DFT results

a dielectric-dependent hybrid + SOC gives the junction between β-AlIn<sub>0.5</sub>Ga<sub>0.5</sub>O<sub>3</sub> and β-Al<sub>0.75</sub>In<sub>0.5</sub>Ga<sub>0.75</sub>O<sub>3</sub> on a (001) β-In<sub>0.5</sub>Ga<sub>1.5</sub>O<sub>3</sub> substrate a barrier height for electrons going from β-AlIn<sub>0.5</sub>Ga<sub>0.5</sub>O<sub>3</sub> to β-Al<sub>0.75</sub>In<sub>0.5</sub>Ga<sub>0.75</sub>O<sub>3</sub> of -0.0482 eV, a calculated energy gap of β-AlIn<sub>0.5</sub>Ga<sub>0.5</sub>O<sub>3</sub> of 4.99 eV and a calculated energy gap of β-Al<sub>0.75</sub>In<sub>0.5</sub>Ga<sub>0.75</sub>O<sub>3</sub> of 4.78 eV.